SrPt6Ga12 [R-3m] by DFT-r2SCAN -> colour CIELAB (L*) 81, colour CIELAB (a*) 1, colour CIELAB (b*) -1, colour CIELAB (C*) 2
SrBi3 [C2/m] by r2SCAN+rVV10 -> interband ε2 (3 eV) 13, interband ε2 (5 eV) 6.2
Sc₃₉N₃₄ [P-3m1] by DFT-r2SCAN -> mean Bader charge (Sc) 1.75 e, mean Bader charge (N) -1.91 e
TiNi9Al2 [P4/mmm] by DFT-r2SCAN -> magnetisation 0.15 T, spin polarisation at Fermi level -75 %
Mg3Pd2Zn3 [Cmcm] by DFT-r2SCAN -> energy of formation -0.38 eV per atom
Li₄Pu₃ZrS₈ [R-3m] by DFT-r2SCAN -> resistivity times mean free path along worst axis 228 ×10⁻¹⁶ Ω m², spin polarisation of current 100 %
MgZn₆Ga₈ [R-3] by DFT-r2SCAN -> plasma frequency 6.47 eV, rms Fermi velocity 9.45 ×10⁵ m/s, resistivity times mean free path 11.8 ×10⁻¹⁶ Ω m², lowest plasma frequency 6.14 eV, highest plasma frequency 7.08 eV, resistivity times mean free path along best axis 10.1 ×10⁻¹⁶ Ω m²
Cs₂K₂TeO₅ [P4₂/mnm] by DFT-r2SCAN -> mean electron mass 0.52 electron masses